Simulation summary

Y₄ScP₅ in #87 was studied in PET-OMat-S (machine-learned potential), where its C44 equals 43.42 GPa, its VRH Poisson's ratio equals 0.227, its speed of sound (longitudinal, polycrystalline) equals 6.169 km/s, its polycrystalline shear wave velocity equals 3.664 km/s and its elastic Debye temperature θD equals 430.9 K.
Ti₃AuIn₂ in #123 was studied in MACE-MPA-0 (machine-learned potential), where its bulk modulus K equals 101 GPa.
Fe₃Pd₅ in #65 ((100)-layered antiferromagnetic order) was studied in r2SCAN, where its mean atomic volume equals 14.1 Å^3/atom.
NiAs-type ScTe in #194 (+1.5% [11̄00]/[112̄0] shear strain) was studied in MS0 (remark: doubtful), where its average Fermi velocity equals 3.260 10⁵ m/s.
Y3Tl in Pm-3m was studied in TPSS, where its electronic DOS in a window of about ±0.2 eV centered on the Fermi energy equals 1.482 states/eV per atom and its average Fermi velocity equals 2.324 10⁵ m/s.
Rh2CoSb in I4/mmm was studied in SevenNet-l3i5 (machine-learned potential), where its formation energy from the elements equals -0.21 eV per atom.
Within PBEsol, TiPt₃SiGe in #187 is found to have a calculated band-gap energy of 0.00 eV.
Sc₂IrAgAl₄ in #38 ((010) biaxial strain, ε = -1.5%) was studied in LDA, where its calculated band-gap energy equals 0.00 eV.
CrGa₂As₂ in #72 was studied in r2SCAN (remark: doubtful: it includes the strain energy of another functional's geometry), where its formation energy from the elements equals -0.23 eV per atom.
Within OFR2, Pt₇Ge in #225 is found to have an electronic DOS in a window of about ±0.2 eV centered on the Fermi energy of 1.081 states/eV per atom.
RePt₅ in #189 was studied in SCAN (remark: doubtful: it includes the strain energy of another functional's geometry), where its formation energy from the elements equals -0.02 eV per atom.
Within HSE06, B₂Al₅As₄Sb₃ in #160 is found to have a calculated band-gap energy of 0.00 eV.
Within PET-OMat-S (machine-learned potential), Sc₄SnSe₃ in #65 (lattice fixed to that of Sc₄GeSe₃) is found to have a shear modulus (VRH average) of 42.42 GPa, a VRH-averaged elastic modulus E of 110.1 GPa, a VRH Poisson's ratio of 0.298, a speed of sound (longitudinal, polycrystalline) of 5.255 km/s, a polycrystalline shear wave velocity of 2.817 km/s and an elastic Debye temperature θD of 340.6 K.
CaZnSeTe in #160 was studied in PBEsol (remark: without LO-TO splitting), where its highest phonon wavenumber at q = 0 (without LO–TO splitting) equals 248 1/cm.
Within LDA, C10H9BrClNO2 in P21 (at 4 GPa) is found to have an electron band mass of 2.60 m₀.
Within SevenNet-0 (machine-learned potential), Cs₄PtO₄ in #12 ((001) biaxial strain, ε = -3%) is found to have a mean atomic volume of 25.1 Å^3/atom.